formula, system, theory, remark, E_seg vs. substitutional solute in bulk NiAl (E_seg < 0: segregation favored) [eV]
Σ3 (112)[1-10] symmetric tilt CSL boundary in CsCl-type NiAl with Al substituted by W, "solute on the most highly compressed Al site, 0.80 nm² of boundary per solute atom", r2SCAN meta-GGA, not checked against measurements, -0.09